amorphous SiO2 with 4.1 OH per nm², reaction O-H* + Ta(NtBu)(NMe2)3 → O-Ta(NHtBu)(NMe2)3* (Ta(NtBu)(NMe2)3 = (tert-butylimido)tris(dimethylamido)tantalum) at a full inhibitor layer of (dimethylamino)trimethylsilane (bound by SiMe3(NMe2) + H* → SiC3H9* + C2H7N; 2.8 per nm²), less one molecule per cell,, 1.45 nm² cell, gas at 10 Pa
functional: transition-state theory on rev-vdW-DF2//r2SCAN+rVV10
remark: not checked against measurements; one patch of a glass that a learned potential made; the product can fall back, so it assumes a further step that takes 1 s; the slab has a lower form; with estimated vibrations
log10 of the net rate per site in s⁻¹, ignoring competing reactions (150 °C): -7.2
log10 of the net rate per site in s⁻¹, ignoring competing reactions (250 °C): -9.1
log10 of the net rate per site in s⁻¹, ignoring competing reactions (350 °C): -10.4